Computed values

Calculations on the reaction Zn-O-H* + Zr(NMe2)4 → Zn-O-Zr(NMe2)3* + HNMe2 (next cycle's ligand exchange; following O-H* + ZnMe2 → O-ZnMe* + CH4 and then O-ZnMe* + H2O → O-Zn(OH)* + CH4; the grafted Zn is bonded to one O and one OH of the surface) on α-cristobalite SiO2(101) with 4.9 single silanols per nm² (1.63 nm² cell) with r2SCAN+rVV10 (remark: not checked against measurements) yield a ΔE_ads of the pre-reaction complex (negative when bound) of -1.99 eV, an E_rxn (non-interacting reactants to non-interacting products) of -1.58 eV, a reaction energy ΔE from non-interacting reactants to adsorbed products, desorption not included of -2.89 eV and a gaseous product desorption energy of 1.32 eV.